Ba3IrO6 (C2/m), +2.4% biaxial strain in the (010) plane, other dimensions held / PBEsol / mean in-plane stress σ∥ (positive = tensile): 4.589 GPa
AuAsS (Pca21), +3% biaxial strain in the (001) plane, other dimensions held / rev-vdW-DF2 / mean in-plane stress σ∥ (positive = tensile): 3.026 GPa
MgTeMoO6 (P21212), +3% biaxial strain in the (001) plane / rev-vdW-DF2 / mean in-plane stress σ∥ (positive = tensile): 5.570 GPa
Hf3ZrO8 (P-4m2, tetragonal), -3% (001) biaxial strain / r2SCAN / mean in-plane stress σ∥ (positive = tensile): -20.27 GPa
Ba5SnS6 (C2/m, monoclinic), (100) in-plane biaxial strain of +3%, no out-of-plane cell relaxation / r2SCAN / mean in-plane stress σ∥ (positive = tensile): 2.774 GPa
Ag3Au3In2 (C2, monoclinic), (001) in-plane biaxial strain of +3%, no out-of-plane cell relaxation / PBEsol / mean in-plane stress σ∥ (positive = tensile): 6.211 GPa
Fe2Co (P-3m1, trigonal), (0001) in-plane biaxial strain of +2.4%, no out-of-plane cell relaxation / r2SCAN / mean in-plane stress σ∥ (positive = tensile): 10.14 GPa
Ge3S4Te2 (P3m1, trigonal), +1% (0001) biaxial strain / r²SCAN+D3(BJ) (remark: doubtful) / mean in-plane stress σ∥ (positive = tensile): 1.494 GPa